Simulation summary

crystal & symmetry & functional & result & experimental value \\
\hline
Hf$_{3}$Pt$_{4}$Sb$_{4}$ & P-43m, no. 215 & r2SCAN & density ρ 11.84 g/cm³; E$_{compound}$ − E$_{competing}$ phases 35 meV/atom; cohesive energy 5.65 eV per atom & - \\
VGaAl$_{2}$ & P4/nmm, no. 129 & r2SCAN & density ρ 5.06 g/cm³; cohesive energy 3.96 eV per atom; electronic density of states at the Fermi level N(E$_{F}$) 0.19 per eV per atom & - \\
LaNbO$_{4}$ & I4$_{1}$/amd, no. 141 & r2SCAN & density ρ 4.96 g/cm³; cohesive energy 6.97 eV per atom & LaNbO4 (monoclinic, C2/c): density = 5.906 g/cm³ (powder, X-ray density, XRD unit cell) \\
ZrTiTlC & P-3m1, no. 164 & r2SCAN & density ρ 8.71 g/cm³; cohesive energy 5.70 eV per atom; electronic density of states at the Fermi level N(E$_{F}$) 0.286 per eV per atom & - \\
Nb$_{2}$B$_{3}$ & Cmcm, no. 63 & r2SCAN & density ρ 7.19 g/cm³; E$_{compound}$ − E$_{competing}$ phases -7 meV/atom; cohesive energy 7.11 eV per atom; electronic density of states at the Fermi level N(E$_{F}$) 0.27 per eV per atom & - \\
Mg$_{3}$PbSe & R-3m, no. 166 & r²SCAN+rVV10 & density ρ 4.61 g/cm³; E$_{compound}$ − E$_{competing}$ phases 431 meV/atom; cohesive energy 2.50 eV per atom; electronic density of states at the Fermi level N(E$_{F}$) 0.29 per eV per atom & - \\
Ag$_{2}$BeCl$_{6}$ & C222, no. 21 & r²SCAN+rVV10 & density ρ 3.64 g/cm³; electronic density of states at the Fermi level N(E$_{F}$) 0.246 per eV per atom & - \\
ordered Ga$_{0.5}$Al$_{0.5}$ & Cmcm, no. 63 & r2SCAN & density ρ 4.79 g/cm³; cohesive energy 3.16 eV per atom; electronic density of states at the Fermi level N(E$_{F}$) 0.351 per eV per atom & - \\
LiBiF$_{6}$ & R-3, no. 148 & r2SCAN & density ρ 5.19 g/cm³; E$_{compound}$ − E$_{competing}$ phases -108 meV/atom; cohesive energy 3.50 eV per atom & - \\
Nb$_{4}$Mo$_{11}$ & I4/m, no. 87 & r2SCAN & density ρ 9.74 g/cm³; E$_{compound}$ − E$_{competing}$ phases 0 meV/atom; cohesive energy 5.92 eV per atom; electronic density of states at the Fermi level N(E$_{F}$) 0.52 per eV per atom & - \\
NH3OF4 & P1 & r²SCAN+rVV10 & density ρ 1.94 g/cm³; E$_{compound}$ − E$_{competing}$ phases 8 meV/atom; cohesive energy 3.31 eV per atom & - \\
Pd$_{4}$Pt$_{5}$In$_{2}$Sn & P4/mmm, no. 123 & r2SCAN & density ρ 15.03 g/cm³; E$_{compound}$ − E$_{competing}$ phases 7 meV/atom; cohesive energy 4.86 eV per atom; electronic density of states at the Fermi level N(E$_{F}$) 0.69 per eV per atom & - \\
LaBiSe & P4/nmm, no. 129 & rev-vdW-DF2 & density ρ 8.06 g/cm³; electronic density of states at the Fermi level N(E$_{F}$) 0.096 per eV per atom & - \\
Ca$_{2}$Pd & I4/mmm, no. 139 & r2SCAN & density ρ 3.64 g/cm³; E$_{compound}$ − E$_{competing}$ phases 63 meV/atom; cohesive energy 3.23 eV per atom; electronic density of states at the Fermi level N(E$_{F}$) 0.51 per eV per atom & - \\
Li$_{4}$Ba$_{3}$Bi$_{4}$ & Immm, no. 71 & r²SCAN+rVV10 & density ρ 6.39 g/cm³; E$_{compound}$ − E$_{competing}$ phases -8 meV/atom; cohesive energy 3.08 eV per atom; electronic density of states at the Fermi level N(E$_{F}$) 0.14 per eV per atom & - \\
Cs$_{2}$SnICl$_{3}$ & Cmc2$_{1}$, no. 36 & r²SCAN+rVV10 & density ρ 3.69 g/cm³; E$_{compound}$ − E$_{competing}$ phases 22 meV/atom; cohesive energy 3.22 eV per atom & - \\